MgTi3Ir4 (R-3m) | r2SCAN meta-GGA | density of states within about 0.2 eV of the Fermi energy 1.171 states/eV per atom